[HSE06 with spin–orbit coupling] Ge4SiS6 (Cc): undoped thermopower at 900 K with ∇T along the direction of best electrical conduction = -833 μV K⁻¹, Seebeck coefficient S of the undoped material at 900 K along the axis of second-highest conductivity = -243 μV K⁻¹, thermopower S at 900 K (undoped, direction of third-highest electrical conductivity) = 222 μV K⁻¹